Computed values

compound  method  remark  binding energy of the free neutral atom to the sheet (positive if bound) [eV]
Mn adsorbed on free-standing single-layer 2H-WSe₂  HSE06  not checked against measurements  0.10